Calculations on Cu incorporated on the Ni sublattice (site 4 of 4) in tetragonal intermetallic Mn3Fe4Pd3Ni4 (P4mm, No. 99) (25% Cu-doped) with BEEF-vdW yield a density of states within about 0.4 eV of the Fermi energy of 0.860 states/eV per atom, a near-EF spin polarization of -63.17 %, a net spin magnetization integrated over the cell of 25.69 Bohr magnetons and a maximum spin magnetic moment on a single atom of 3.824 Bohr magnetons.